Within PBEsol, Reuss's bound at 300 K, YAlTeO6 (space group P312, No. 149) is found to have a PBEsol-calculated K_Reuss at 300 K of 151 GPa.
Th3RuPt2Al3 (space group P-62m, No. 189) was studied in PBEsol, Reuss's bound at 300 K, where its PBEsol-calculated K_Reuss at 300 K equals 121.7 GPa.